First-principles data

SrMg<sub>2</sub>TeO<sub>6</sub> in R-3, rhombohedral by DFT-HSE06 => wavenumber of the lowest-lying optical phonon at the Brillouin zone centre (negative if imaginary) 106.1 cm-1
AcSCl in F-43m, cubic by DFT-r2SCAN => wavenumber of the lowest-lying optical phonon at the Brillouin zone centre (negative if imaginary) 151.9 cm-1, mean high-frequency relative permittivity 4.326, isotropically averaged refractive index n(λ → ∞) 2.080, refractive index difference n<sub>e</sub> − n<sub>o</sub> 0.000
Ca2ZrMnO6 in Fm-3m by PET-OMat-S (machine-learned potential) (remark: not the ground state) => wavenumber of the lowest-lying optical phonon at the Brillouin zone centre (negative if imaginary) -203.2 cm-1
NaGeSb in P6<sub>3</sub>mc, hexagonal, +1% biaxial strain parallel to (0001) by DFT-r2SCAN => wavenumber of the lowest-lying optical phonon at the Brillouin zone centre (negative if imaginary) 33.17 cm-1
ordered Al<sub>0.4</sub>In<sub>0.4</sub>Ga<sub>0.2</sub>N in R-3m, rhombohedral by DFT-r2SCAN => wavenumber of the lowest-lying optical phonon at the Brillouin zone centre (negative if imaginary) 88.95 cm-1, mean high-frequency relative permittivity 6.761, isotropically averaged refractive index n(λ → ∞) 2.600, refractive index difference n<sub>e</sub> − n<sub>o</sub> 0.064
calcium tin copper arsenide Ca<sub>3</sub>Sn<sub>2</sub>Cu<sub>2</sub>As<sub>4</sub> in P-3m1, trigonal by DFT-PBEsol => wavenumber of the lowest-lying optical phonon at the Brillouin zone centre (negative if imaginary) 33.78 cm-1
lanthanum boride La<sub>2</sub>B in R-3m, rhombohedral by SevenNet-l3i5 (machine-learned potential) => wavenumber of the lowest-lying optical phonon at the Brillouin zone centre (negative if imaginary) 63.14 cm-1
SrCaAu<sub>2</sub>Zn intermetallic in Imm2, orthorhombic, +2% [001] uniaxial strain, lateral dimensions fixed by DFT-PBEsol => wavenumber of the lowest-lying optical phonon at the Brillouin zone centre (negative if imaginary) 55.05 cm-1
Ca2CdIBr5 in Cm by HSE06+D3(BJ) => wavenumber of the lowest-lying optical phonon at the Brillouin zone centre (negative if imaginary) 30.77 cm-1
tantalum vanadium carbide TaVC in P31m, trigonal by SevenNet-0 (machine-learned potential) => wavenumber of the lowest-lying optical phonon at the Brillouin zone centre (negative if imaginary) 86.87 cm-1
In2Ga3P5 in R3m by DFT-PBEsol => wavenumber of the lowest-lying optical phonon at the Brillouin zone centre (negative if imaginary) 42.97 cm-1, Tr(κ<sub>L</sub>)/3 at room temperature 27.71 W/(m·K), basal-plane (⊥ c) lattice thermal conductivity at room temperature 31.20 W/(m·K), average lattice thermal conductivity of the isotopically pure crystal at room temperature 28.56 W/(m·K)
rubidium lanthanum bismuth telluride Rb<sub>2</sub>LaBiTe<sub>4</sub> in P2/m, monoclinic by DFT-r2SCAN => wavenumber of the lowest-lying optical phonon at the Brillouin zone centre (negative if imaginary) 32.10 cm-1, mean high-frequency relative permittivity 7.176, isotropically averaged refractive index n(λ → ∞) 2.679
Ta<sub>5</sub>Rh intermetallic in P4/mmm, tetragonal by PET-OMat-S (machine-learned potential) => wavenumber of the lowest-lying optical phonon at the Brillouin zone centre (negative if imaginary) 65.91 cm-1
Ge<sub>3</sub>C in R-3m, rhombohedral, +0.8% biaxial strain parallel to (0001) by DFT-r2SCAN => wavenumber of the lowest-lying optical phonon at the Brillouin zone centre (negative if imaginary) 56.84 cm-1
lithium ruthenium fluoride LiRuF<sub>6</sub> in P312, trigonal by DFT-HSE06 => wavenumber of the lowest-lying optical phonon at the Brillouin zone centre (negative if imaginary) 119.7 cm-1
Cd<sub>4</sub>Hg<sub>2</sub>S<sub>3</sub>TeSe<sub>2</sub> in Cm, monoclinic, -1.2% biaxial strain parallel to (001) by DFT-PBEsol => wavenumber of the lowest-lying optical phonon at the Brillouin zone centre (negative if imaginary) 22.53 cm-1
Cd4Mg2SSe4Te in C2/m, -2.25% (001) biaxial strain, out-of-plane dimension fixed by N12 => wavenumber of the lowest-lying optical phonon at the Brillouin zone centre (negative if imaginary) -37.49 cm-1
Ca<sub>4</sub>BiTe<sub>2</sub>Br in I4/mmm, tetragonal by DFT-r2SCAN => wavenumber of the lowest-lying optical phonon at the Brillouin zone centre (negative if imaginary) 53.10 cm-1
ordered Hf<sub>0.5</sub>Ti<sub>0.5</sub>CoW in Imm2, orthorhombic by DFT-HSE06 => wavenumber of the lowest-lying optical phonon at the Brillouin zone centre (negative if imaginary) 56.41 cm-1
Ge<sub>7</sub>S<sub>2</sub>Se<sub>2</sub>Te<sub>3</sub> in R-3m, rhombohedral by DFT-PBEsol => wavenumber of the lowest-lying optical phonon at the Brillouin zone centre (negative if imaginary) -105.1 cm-1
Ga<sub>4</sub>GeSb<sub>2</sub>Se in I-42m, tetragonal by DFT-r2SCAN => wavenumber of the lowest-lying optical phonon at the Brillouin zone centre (negative if imaginary) 61.97 cm-1
Ca<sub>2</sub>Au<sub>2</sub>AsBi in P3m1, trigonal by DFT-PBEsol => wavenumber of the lowest-lying optical phonon at the Brillouin zone centre (negative if imaginary) 53.36 cm-1
Nb<sub>3</sub>Pt<sub>2</sub> intermetallic in I4/mmm, tetragonal by DFT-PBEsol => wavenumber of the lowest-lying optical phonon at the Brillouin zone centre (negative if imaginary) 74.55 cm-1
Au3InSb2 in I4/mmm by PET-OMat-S (machine-learned potential) => wavenumber of the lowest-lying optical phonon at the Brillouin zone centre (negative if imaginary) 16.67 cm-1
antifluorite dimagnesium silicide, +3% biaxial strain parallel to (110) by PBEsol+D3(BJ) => wavenumber of the lowest-lying optical phonon at the Brillouin zone centre (negative if imaginary) 242.1 cm-1
tin indium oxide Sn<sub>3</sub>InO in Pm-3m, cubic by GAM => wavenumber of the lowest-lying optical phonon at the Brillouin zone centre (negative if imaginary) -187.4 cm-1
Cd<sub>2</sub>Zn<sub>4</sub>S<sub>2</sub>TeSe<sub>3</sub> in C2, monoclinic by DFT-PBEsol => wavenumber of the lowest-lying optical phonon at the Brillouin zone centre (negative if imaginary) 51.09 cm-1
ScAl3N4 in P3m1, -0.5% biaxial strain in the (0001) plane by DFT-PBEsol => wavenumber of the lowest-lying optical phonon at the Brillouin zone centre (negative if imaginary) 115.8 cm-1, Tr(κ<sub>L</sub>)/3 at room temperature 91.81 W/(m·K), basal-plane (⊥ c) lattice thermal conductivity at room temperature 117.0 W/(m·K), lattice thermal conductivity in the c direction at room temperature 41.38 W/(m·K), average lattice thermal conductivity of the isotopically pure crystal at room temperature 91.88 W/(m·K)
ordered Ge<sub>0.5</sub>Si<sub>2</sub>Sn<sub>0.5</sub>C<sub>2</sub> in P3m1, trigonal by DFT-PBEsol => wavenumber of the lowest-lying optical phonon at the Brillouin zone centre (negative if imaginary) 41.48 cm-1
CoPd<sub>7</sub> intermetallic in I4/mmm, tetragonal by MACE-MPA-0 (machine-learned potential) => wavenumber of the lowest-lying optical phonon at the Brillouin zone centre (negative if imaginary) 95.75 cm-1
LaCr<sub>2</sub>Si<sub>2</sub>C in P4/mmm, tetragonal, +1% [001] uniaxial strain by DFT-r2SCAN => wavenumber of the lowest-lying optical phonon at the Brillouin zone centre (negative if imaginary) 159.8 cm-1
Cs<sub>2</sub>BaCaZnSe<sub>4</sub> in Cm, monoclinic by DFT-PBEsol => wavenumber of the lowest-lying optical phonon at the Brillouin zone centre (negative if imaginary) 27.80 cm-1, mean high-frequency relative permittivity 4.680, isotropically averaged refractive index n(λ → ∞) 2.163